We ran PBEsol on RaO [P63mc, #186] and found that its VRH shear modulus G is 6.45 GPa, its polycrystalline Young's modulus (Hill) is 18.31 GPa, its energy relative to the rock-salt phase is 35.25 meV atom⁻¹, its ν (Hill average) is 0.419 and its polycrystalline longitudinal elastic wave velocity v_l is 2.518 km s⁻¹.

When MgTiCl6 [R-3, #148] is calculated with r²SCAN, the VRH shear modulus G is 22.65 GPa, the polycrystalline Young's modulus (Hill) is 53.61 GPa, the C11 is 51.21 GPa, the C12 is 6.29 GPa and the C13 is 19.25 GPa.

We ran PET-OMat-S (machine-learned potential) on Ce4Pt3AuIn2 [Amm2, #38] and found that its VRH shear modulus G is 32.78 GPa, its polycrystalline Young's modulus (Hill) is 87.39 GPa, its ν (Hill average) is 0.333, its polycrystalline longitudinal elastic wave velocity v_l is 3.449 km s⁻¹, its polycrystalline transverse sound velocity is 1.726 km s⁻¹ and its Θ_D (elastic) is 200.6 K.

When MgHgBeS3 [P3m1] is calculated with PET-OMAD-S+D3(BJ) (machine-learned potential), the VRH shear modulus G is 20.25 GPa, the polycrystalline Young's modulus (Hill) is 55.28 GPa, the C11 is 89.00 GPa, the C12 is 51.07 GPa, the C13 is 50.98 GPa and the C33 is 141.0 GPa.

When LuSbO4 [I41/amd, #141] (cell parameters taken from LuVO4) is calculated with HSE06, the VRH shear modulus G is 55.85 GPa, the polycrystalline Young's modulus (Hill) is 154.1 GPa, the C11 is 338.6 GPa, the C12 is 101.0 GPa, the C13 is 159.8 GPa and the C33 is 448.0 GPa.

We ran PET-OMat-S (machine-learned potential) on NiCuAl2 [Cmme] and found that its VRH shear modulus G is 34.43 GPa, its polycrystalline Young's modulus (Hill) is 95.10 GPa, its ν (Hill average) is 0.381, its polycrystalline longitudinal elastic wave velocity v_l is 5.588 km s⁻¹, its polycrystalline transverse sound velocity is 2.450 km s⁻¹ and its Θ_D (elastic) is 352.5 K.

We ran PET-OMat-S (machine-learned potential) on La3GeN [Pm-3m] and found that its VRH shear modulus G is 40.64 GPa, its polycrystalline Young's modulus (Hill) is 102.4 GPa, its C11 is 148.9 GPa, its C12 is 32.26 GPa, its C44 is 31.80 GPa and its ν (Hill average) is 0.260.

We ran PET-OMat-S (machine-learned potential) on Sc4AgNi2Li [R-3m, #166] and found that its VRH shear modulus G is 26.91 GPa, its polycrystalline Young's modulus (Hill) is 72.39 GPa, its C11 is 117.0 GPa, its C12 is 59.90 GPa, its C13 is 57.76 GPa and its C33 is 114.8 GPa.

When TaCoNiAl5 [Pmm2, #25] is calculated with MACE-MPA-0 (machine-learned potential), the VRH shear modulus G is 70.04 GPa, the polycrystalline Young's modulus (Hill) is 181.3 GPa, the ν (Hill average) is 0.294, the polycrystalline longitudinal elastic wave velocity v_l is 6.101 km s⁻¹, the polycrystalline transverse sound velocity is 3.294 km s⁻¹ and the Θ_D (elastic) is 454.8 K.

We ran PET-OMAD-S (machine-learned potential) on rhombohedral Lu6MoO12 and found that its VRH shear modulus G is 48.73 GPa, its polycrystalline Young's modulus (Hill) is 127.8 GPa, its C11 is 186.2 GPa, its C12 is 94.74 GPa, its C13 is 72.18 GPa and its C33 is 171.8 GPa.

We ran MACE-MPA-0 (machine-learned potential) on RuNiF6 [R-3] and found that its VRH shear modulus G is 29.10 GPa, its polycrystalline Young's modulus (Hill) is 59.65 GPa, its ν (Hill average) is 0.025, its polycrystalline longitudinal elastic wave velocity v_l is 3.702 km s⁻¹, its polycrystalline transverse sound velocity is 2.584 km s⁻¹ and its Θ_D (elastic) is 355.1 K.

We ran MACE-MPA-0 (machine-learned potential) on CdPb4Se3Te2 [Cm, #8] and found that its VRH shear modulus G is 16.07 GPa, its polycrystalline Young's modulus (Hill) is 42.65 GPa, its ν (Hill average) is 0.327, its polycrystalline longitudinal elastic wave velocity v_l is 2.848 km s⁻¹, its polycrystalline transverse sound velocity is 1.444 km s⁻¹ and its Θ_D (elastic) is 153.6 K.